Computed values

rhombohedral KPrS2 (R-3m), bismuth dopant on a praseodymium site (Bi_Pr), site fraction 1/7
functional: MACE-MPA-0 (machine-learned potential)
substitution energy: 4.11 eV

monoclinic Sn6GeSi9 (Cm), neutral vacancy on the silicon sublattice (V_Si) (site 7 of 9), vs. pure elements, 48 atoms/cell
functional: optPBE-vdW
remark: doubtful: it includes the strain energy of another functional's geometry
defect formation energy: -0.81 eV

monoclinic H4MnO2Br2 (C2/m), tellurium dopant on a bromine site (Te_Br), site fraction 1/8
functional: MS1
remark: not the ground state; doubtful: it includes the strain energy of another functional's geometry
substitution energy: 2.38 eV

rhombohedral LaY3Hf4O14 (R-3m)
functional: DFT (PBEsol)
calculated band gap: 3.43 eV

tetragonal BaCa2Au2 (I4/mmm), (100)-oriented surface, film thickness 4.8 Å
functional: r2SCAN+SOC
work function: 2.28 eV

orthorhombic Sr2Pd3AsP2 (Immm)
functional: SG4
density of states within about 0.4 eV of the Fermi level: 0.401 states/eV per atom

tetragonal Ag2MnGeS4 (I-4), neutral interstitial copper (Cu_i), vs. pure elements, 32 atoms/cell
functional: HSE06 hybrid DFT
remark: doubtful: it includes the strain energy of another functional's geometry
defect formation energy: 1.68 eV

monoclinic Sc5Co (C2/m), (100)-oriented surface, film thickness 5.1 Å
functional: r2SCAN+rVV10
calculated band gap: 0.00 eV

LiAgSO4 (I-4), (100) surface, 7.6 Å film
functional: r2SCAN meta-GGA
ionization potential: 6.87 eV

hexagonal CoMoAs2 (P6_3/mmc), (10-10)-oriented surface, film thickness 8.9 Å
functional: DFT (PBEsol)
density of states within about 0.2 eV of the Fermi level: 0.784 states/eV per atom

trigonal CoNiCu2 (P3m1), (11-20)-oriented surface, film thickness 3.7 Å
functional: HSE06 hybrid DFT
density of states within about 0.2 eV of the Fermi level: 0.197 states/eV per atom
spin polarisation near the Fermi level: -6.34 %
largest spin moment on one atom: 2.152 μB

Cd2Hg2ZnS5 (I-4m2)
functional: Stillinger-Weber (force field)
shear modulus (Hill average): 27.07 GPa
Young's modulus (Hill average): 71.78 GPa
elastic constant C11: 118.7 GPa
elastic constant C12: 38.94 GPa
elastic constant C13: 50.87 GPa
elastic constant C33: 99.73 GPa